First-principles data

r2SCAN+rVV10 gives Ca₂SbI [R3̄m, No. 166] (remark: without LO-TO splitting) a highest Γ-point phonon frequency of 210 cm-1. r²SCAN predicts that SnMgF₆ [Fm3̄m, No. 225] (remark: without LO-TO splitting) has a highest Γ-point phonon frequency of 661 cm-1. r²SCAN predicts that AlTlCs₂F₆ [Fm3̄m, No. 225] (remark: without LO-TO splitting) has a highest Γ-point phonon frequency of 538 cm-1. r2SCAN+rVV10 predicts that Tl2CdSnTe4 [I-42m] (remark: without LO-TO splitting) has a highest Γ-point phonon frequency of 191 cm-1. r²SCAN predicts that CaSnF6 [Fm-3m] (remark: without LO-TO splitting) has a highest Γ-point phonon frequency of 629 cm-1.